Computed values

formula; space group; case; method; calculated energy band gap [eV]
monoclinic LuLiNaSbS4; P2/m; -; revPBE0; 2.81
C4H5IN2O; P-1; at 4 GPa; PBE0-1/3; 5.84